First-principles data

Calculations on cubic Pt2ScY (Fm-3m, #225) with HSEsol yield a DOS within ~0.2 eV of EF of 0.464 states/eV per atom and an average Fermi velocity of 9.108 10⁵ m/s.
Calculations on a V_Na[0] center in monoclinic ZnNaSO4F (C2/c, #15) (relative to the pure elements, supercell of 32 atoms) with DFT-r2SCAN yield an E_f of 5.7 eV.
Calculations on the (10-11) surface of Ir3Cu2 (R-3m) (6.9 Å film) with DFT-HSE06 (remark: doubtful: it includes the strain energy of another functional's geometry) yield a surface formation energy of 2.5 J m-2.
With DFT-r2SCAN, we obtain for tetragonal Ni6Fe5Mn (P4/mmm, #123) a DOS within ~0.4 eV of EF of 0.637 states/eV per atom, a near-EF spin polarization of -54.97 % and a max. atomic spin moment ms of 3.652 μB.
With DFT-PBEsol, we obtain for Pd substituting for Ni in ErNi4Cd (F-43m) (1 in 16) a DOS within ~0.4 eV of EF of 1.630 states/eV per atom, a near-EF spin polarization of -52.00 %, a total spin moment ms of the cell of 12.06 μB and a max. atomic spin moment ms of 2.629 μB.
Calculations on a neutral Ni-on-Y antisite in YNiO3 (R-3c) (40-atom cell) with DFT-PBEsol (remark: doubtful: two programs disagree under PBEsol) yield a total spin moment ms of the cell of 1.157 μB.
With DFT-r2SCAN, we obtain for a tetragonal TlAgI2(100) slab (I4/mcm, #140) (film 4.1 angstroms in thickness) an electron affinity χ of 3.4 eV.
With r2SCAN+SOC, we obtain for a neutral Ga vacancy (site 1 of 3) in Y4PtGa3 (P1) (32-atom cell) a DOS within ~0.4 eV of EF of 0.703 states/eV per atom.